Within r2SCAN+U+rVV10, LiCrF6 [P-1] is found to have an energy of formation of -2.53 eV per atom.
Within r2SCAN+rVV10, GaAlAs2O8 [P-1] is found to have a density-of-states mass of the electrons of 0.36 mₑ, a density-of-states mass of the holes of 1.43 mₑ, an electrons' least distance to the next band, among the states near their edge of 3.26 eV, an electron mass in the lightest direction of 0.31 mₑ, an electron mass in the heaviest direction of 0.45 mₑ and a distance from the electrons' edge to the other spin's of 0.00 eV.
Within r2SCAN+rVV10, CuCdZnTe3 [Cm] is found to have a density of 6.02 g/cm³, an energy above competing phases of 55 meV/atom, a cohesive energy of 2.76 eV/atom and a states at Fermi level of 0.47 per eV per atom.
Within r2SCAN, LuMnVO4 [P4_122] is found to have a largest atomic moment of 3.98 μB, a magnetisation of 0.41 T and a lead of parallel spins over the best other order of -41 meV per magnetic atom.
the (102) Sr10GaGe5 surface [I422] was studied in r2SCAN, where its work function equals 2.74 eV.
Within r2SCAN, the (02-21) surface of Ba4Y3F17 [R-3] is found to have a surface energy of 0.61 J/m².
Within r2SCAN+rVV10, Cd3Sn2TeI4Br4 [P-3m1] is found to have an energy of formation of -0.71 eV per atom.
BaFe6Co6B6 [R-3m] was studied in r2SCAN, where its density equals 7.33 g/cm³, its cohesive energy equals 5.16 eV/atom and its states at Fermi level equals 0.565 per eV per atom.
Within r2SCAN, FeRu3Al4 [Im-3m] is found to have a largest atomic moment of 2.37 μB, a magnetisation of 0.00 T, a size of the spin polarisation at Fermi level of 0.00 % and a lead of parallel spins over the best other order of -49 meV per magnetic atom.
Within r2SCAN+rVV10, GaAl5Sb2As4 [P-4m2] is found to have a density of 4.20 g/cm³, an energy above competing phases of 28 meV/atom and a cohesive energy of 3.75 eV/atom.
Pd5AlTe2 [I4/mmm] was studied in r2SCAN, where its net moment equals 0.00 μB per atom.
Within r2SCAN+U, Fe3V2O8(AsO4) [Cmcm] is found to have a net moment of 0.00 μB per atom.
PbCu4Au3O12 [Im-3] was studied in r2SCAN+U, where its largest atomic moment equals 0.82 μB, its magnetisation equals 0.00 T and its size of the spin polarisation at Fermi level equals 0.00 %.
Gd3NTe3 [Pnma] was studied in r2SCAN (remark: the magnetic order is undecided), where its largest atomic moment equals 6.91 μB, its magnetisation equals 0.41 T and its lead of parallel spins over the best other order equals -3 meV per magnetic atom.
The (10-14) surface of SnGeTeS [R3m] was studied in r2SCAN, where its surface energy equals 0.16 J/m².
Within r2SCAN+U, Ca10NiCr9O36(O2)2 [F222] is found to have an energy of formation of -2.28 eV per atom.
Within r2SCAN, BeGaAl2GeN5 [Cmc2_1] is found to have an energy of formation of -1.06 eV per atom.
Within r2SCAN+rVV10, Ag(BF4)F2 [C2/m] is found to have an energy of formation of -2.08 eV per atom.
Within HSE06, InTi8Sn7F48 [P4/mmm] is found to have a calculated band gap with spin-orbit coupling of 1.91 eV.
Within r2SCAN, PdAs3 [Im-3] is found to have a volume of 20.5 Å³ per atom.
Co5MnAu6O12 [C2/m] was studied in HSE06 (remark: the magnetic order is undecided), where its net moment equals 0.17 μB per atom.
Within r2SCAN+rVV10, InGa6Se10 [R32] is found to have a net moment of 0.00 μB per atom.
Within a fit to the RPA's screening (on r2SCAN's bands), Mg16Ge10Si6AsN31 [P1] is found to have an inverse range of the screening of 1.35 Å⁻¹.
U6Co [I4/mcm] was studied in r2SCAN, where its calculated band gap equals 0.00 eV. Experimentally, U6Co (I4/mcm) has a band gap of 0 eV (D2_c, a metal, no gap).
Within r2SCAN, the (100) barium metaniobate surface [P4] is found to have a surface energy of 1.18 J/m².
ScAl7N8 [Cm] was studied in r2SCAN, where its volume equals 10.9 Å³ per atom.
Within r2SCAN, RbSi6C6H12I [P2_1/m] is found to have a calculated band gap of 3.22 eV.
Within r2SCAN, the (101) TaMoB3 surface [Cmcm] is found to have a surface energy of 2.38 J/m².
Within r2SCAN, KCu4TeS2 [P4/mmm] is found to have a bulk modulus of 51 GPa.
BiTa6O10(AsO4)5 [P2] was studied in r2SCAN+rVV10, where its net moment equals 0.00 μB per atom.
Within r2SCAN, against HSE06's band edges, H at an interstitial site in BiCuI4 [P4_122] is found to have a defect's donor level, below the conduction-band bottom of 1.04 eV, a defect's acceptor level, above the valence-band top of 1.34 eV, a defect's deepest level, from the nearer band edge of 1.04 eV and a formation energy of interstitial H⁺ at the valence-band top of 0.46 eV.
Hf5Sb3 [P6_3/mcm] was studied in r2SCAN, where its volume equals 21.6 Å³ per atom.